Computed values

LDA run on BaYb2NiO5 (No. 71) finished: magnetization M = 0.30 μ_B/atom
PBEsol run on Au2AgIn2 (No. 59), (100) face, 9.2 Å thick finished: average nearest-neighbor distance = 2.773 Å, film thickness (nucleus to nucleus) = 7.143 Å, smallest interatomic separation = 2.729 Å
HSEsol run on V4Pd (No. 69), (100) face, 7.7 Å thick (remark: doubtful: it includes the strain energy of another functional's geometry) finished: surface formation energy = 2.71 J/m^2
MACE-MPA-0 (machine-learned potential) run on NiAl5 (P-3m1) finished: bulk modulus K = 91 GPa
PBEsol run on Rh8Pt3 (No. 12), neutral rhodium-site vacancy (site 2 of 4), 33-atom supercell finished: electronic DOS in a window of about ±0.4 eV centered on the Fermi energy = 1.448 states/eV per atom
rVV10 run on NbMoS2Se2 (No. 25), neutral oxygen interstitial defect, 24-atom supercell finished: electronic DOS in a window of about ±0.4 eV centered on the Fermi energy = 0.503 states/eV per atom
rev-vdW-DF2 run on GeSSe (No. 14), isolated sheet, layer number N = 1 finished: calculated energy gap = 1.89 eV
PET-MAD-S 1.6 (machine-learned potential) run on Mg2Y3In (No. 164), (10-10) face, 9.1 Å thick finished: surface formation energy = 1.14 J/m^2
LDA run on Ca3CoIn3Sn2 (No. 189), magnesium atom occupying a tin lattice site, 1 out of 6 finished: electronic DOS in a window of about ±0.4 eV centered on the Fermi energy = 0.590 states/eV per atom
r²SCAN run on NbNi2Sn (Fm-3m), neutral Nb vacancy, 32-atom cell, from the pure elements finished: E_f = 0.30 eV
r²SCAN run on Zr8Al2C3N3 (No. 164), oxygen atom occupying a carbon lattice site (site 1 of 2), 1 out of 9 finished: unit-cell parameter a = 3.289 Å, c-axis lattice parameter = 25.05 Å, average distance from the dopant site to its 6 nearest neighbors = 2.357 Å, ΔV_atom/V_atom = -0.569 %
HSE06 run on Cd3Zn2S3Se2 (No. 44), (100) face, 8.1 Å thick finished: average nearest-neighbor distance = 2.421 Å, film thickness (nucleus to nucleus) = 6.751 Å, smallest interatomic separation = 2.296 Å